Simulation summary

When Sr3Au3In8 (C2/m) is calculated with r²SCAN, the nearest neighbours (Au–In) is 2.78 Å and the nearest neighbours (Sr–In) is 3.36 Å.
We ran r²SCAN on triclinic magnesium titanate (#2) and found that its nearest neighbours (Ti–O) is 1.76 Å and its nearest neighbours (Mg–O) is 1.96 Å.